Simulation summary

| Formula | Symmetry | Method | Remark | Enthalpy of formation [eV atom⁻¹] |
|---|---|---|---|---|
| AgCs2Br7 | I4/mmm, No. 139 | WC | doubtful: it includes the strain energy of another functional's geometry | -0.98 |
| Ti3SiC | Cmcm | HSE06 | - | -0.91 |
| PtIrCu2Al2 | Fmm2 | r2SCAN-L | - | -0.16 |
| Sn2NiInCu | P3m1, No. 156 | PBEsol | - | -0.02 |
| TiGd3O | P-4m2, No. 115 | PBEsol | doubtful | -1.08 |
| PbSi9C2 | P3m1 | rMS-RPBEl | doubtful: it includes the strain energy of another functional's geometry | 0.72 |
| AuIn3As2S2 | P-4m2 | PET-MAD-S 1.6 (machine-learned potential) | - | -0.37 |
| HfWCN | P3m1 | OFR2 | doubtful: it includes the strain energy of another functional's geometry | -0.52 |